1. glassy InGaZnO₄, Ga atom (bonded to 4 O; 3.48 Å from the defect) at interstitial H (charge -1; as H on metal; nearest metals Zn at 1.7 Å, Ga at 1.9 Å, In at 3.0 Å, In at 3.3 Å and Zn at 3.4 Å): HSE06 on r2SCAN geometries (remark: such values missed their lab check; a learned potential made the glass; usually not the lowest form at this charge) quadrupole coupling C_Q of ⁷¹Ga -19.4 MHz
2. In-Ga-Zn oxide (amorphous, 2:1:2 metal atomic ratio), Ga atom (bonded to 4 O; 2.52 Å from the defect) at interstitial H (charge +1; as a hydroxyl; nearest metals Zn at 2.4 Å, In at 2.5 Å, Ga at 2.5 Å, Ga at 2.5 Å and Zn at 2.6 Å): LAK on r2SCAN geometries (remark: such values missed their lab check; a learned potential made the glass) quadrupole coupling C_Q of ⁷¹Ga 23.9 MHz
3. In-Ga-Zn oxide (amorphous, 4:2:3 metal atomic ratio), Ga atom (bonded to 5 O; to 4 O without the defect; 3.95 Å from the defect) at an O vacancy holding two H (charge +2; as one H on metal and a hydroxyl; the missing O was bonded to 1 In, 1 Ga and 2 Zn; nearest metals Ga at 1.8 Å, Zn at 2.1 Å, In at 2.5 Å, Zn at 2.9 Å and Zn at 3.5 Å): r2SCAN (remark: such values missed their lab check; a learned potential made the glass) quadrupole coupling C_Q of ⁷¹Ga -16.5 MHz, field-gradient asymmetry η 0.55
4. a-Ga-Zn-O (cation ratio Ga:Zn = 2:1), Ga atom (bonded to 4 O; 3.38 Å from the defect) at an O vacancy (charge +2; the missing O was bonded to 2 Ga and 2 Zn; nearest metals Ga at 1.8 Å, Zn at 2.3 Å, Zn at 2.6 Å, Ga at 2.6 Å and Zn at 3.0 Å): LAK on r2SCAN geometries (remark: such values missed their lab check; a learned potential made the glass; includes a lasting rearrangement of the glass) quadrupole coupling C_Q of ⁷¹Ga -7.3 MHz
5. amorphous In-Ga-Zn oxide (In:Ga:Zn = 1:3:2), Ga atom (bonded to 4 O; 3.56 Å from the defect) (the higher in coupling of 2 such) at an O vacancy holding one H (charge -1; as H on metal; the missing O was bonded to 3 Ga; nearest metals Ga at 1.6 Å, Ga at 1.8 Å, Ga at 2.1 Å, Ga at 3.4 Å and Ga at 3.6 Å): HSE06 on r2SCAN geometries (remark: such values missed their lab check; a learned potential made the glass; metals trap two of the electrons, and in HSE06 such forms are almost never as stable as charge +1) quadrupole coupling C_Q of ⁷¹Ga 16.0 MHz
6. In-Ga-Zn oxide (amorphous, 1:1:4 metal atomic ratio), Ga atom (bonded to 4 O; 3.17 Å from the defect) at an O vacancy holding two H (charge +2; as one H on metal and a hydroxyl; the missing O was bonded to 2 Ga and 1 Zn; nearest metals Ga at 1.8 Å, Zn at 1.9 Å, Ga at 2.0 Å, Ga at 3.2 Å and Ga at 3.4 Å): LAK on r2SCAN geometries (remark: such values missed their lab check; a learned potential made the glass) quadrupole coupling C_Q of ⁷¹Ga -8.1 MHz
7. a-In-Ga-O (cation ratio In:Ga = 3:1), Ga atom (bonded to 4 O at 1.81 to 1.89 Å) (the higher in coupling of 2 such), non-defective cell, melt-quench realization 1: r2SCAN with semicore states (remark: such values missed their lab check; a learned potential made the glass) quadrupole coupling C_Q of ⁷¹Ga 21.2 MHz
8. glassy Ga₂O₃, Ga atom (bonded to 4 O; 3.37 Å from the defect) at interstitial H (charge -1; as H on metal; nearest metals Ga at 1.5 Å, Ga at 2.9 Å, Ga at 2.9 Å, Ga at 3.0 Å and Ga at 3.0 Å): r2SCAN (remark: such values missed their lab check; a learned potential made the glass; usually not the lowest form at this charge; includes a lasting rearrangement of the glass) quadrupole coupling C_Q of ⁷¹Ga -21.6 MHz, field-gradient asymmetry η 0.21
9. In-Ga-Zn oxide (amorphous, 1:4:1 metal atomic ratio), Ga atom (with a share of the trapped electrons; neighbours O at 1.86, 1.89 and 1.97 Å; nearest metal In at 2.77 Å; 1.41 Å from the defect) at an O vacancy holding one H (charge -1; as H on metal; the missing O was bonded to 1 In and 2 Ga; nearest metals Ga at 1.4 Å, In at 1.9 Å, Ga at 2.1 Å, In at 3.4 Å and Ga at 3.5 Å): HSE06 on r2SCAN geometries (remark: such values missed their lab check; a learned potential made the glass; metals trap two of the electrons, and in HSE06 such forms are almost never as stable as charge +1) quadrupole coupling C_Q of ⁷¹Ga -18.6 MHz, field-gradient asymmetry η 0.75
10. amorphous In-Ga-Zn oxide (In:Ga:Zn = 2:2:1), Ga atom (bonded to 5 O; to 4 O without the defect; 2.31 Å from the defect) at interstitial H (charge +1; as a hydroxyl; nearest metals Ga at 2.3 Å, Zn at 2.5 Å, Zn at 2.9 Å, In at 3.0 Å and In at 3.1 Å): r2SCAN (remark: such values missed their lab check; a learned potential made the glass) quadrupole coupling C_Q of ⁷¹Ga -7.7 MHz, field-gradient asymmetry η 0.15
11. In-Ga-Zn oxide (amorphous, 2:3:1 metal atomic ratio), Ga atom (neighbours O at 1.79, 1.82, 1.88 and 1.96 Å; nearest metal In at 2.93 Å; 3.06 Å from the defect) at an O vacancy (charge +2; the missing O was bonded to 1 In, 1 Ga and 1 Zn; nearest metals In at 2.8 Å, Zn at 2.9 Å, Ga at 3.1 Å, In at 3.3 Å and Ga at 3.5 Å): r2SCAN (remark: such values missed their lab check; a learned potential made the glass; includes a lasting rearrangement of the glass) quadrupole coupling C_Q of ⁷¹Ga 28.5 MHz, field-gradient asymmetry η 0.87
12. a-In-Ga-O (cation ratio In:Ga = 1:2), Ga atom (bonded to 4 O; 2.23 Å from the defect) at an O vacancy (charge +2; the missing O was bonded to 1 In and 2 Ga; nearest metals Ga at 2.1 Å, In at 2.1 Å, Ga at 2.2 Å, Ga at 2.6 Å and Ga at 3.4 Å): LAK on r2SCAN geometries (remark: such values missed their lab check; a learned potential made the glass; includes a lasting rearrangement of the glass) quadrupole coupling C_Q of ⁷¹Ga 26.6 MHz